Simulation summary

Calculations on an MFM capacitor at V = 0 (film: Pca21 Hf<sub>0.5</sub>Zr<sub>0.5</sub>O<sub>2</sub> (001), both electrodes: TiN (111) with Ti termination) (8 cation planes thick, ordered alloy, rock-salt TiN strained to fit the film, abrupt single-domain model, polarization counted from cubic fluorite, polarized from bottom to top, with one O vacancy in the outermost layer at the top interface, one per 79 Å², neutral cell, planes counted from the interface that the polarization points away from) with r2SCAN+rVV10 (remark: not checked against measurements; the film became distorted at an interface) yield a density of states at the Fermi level in cation plane 7 of 0.12 per eV per cation.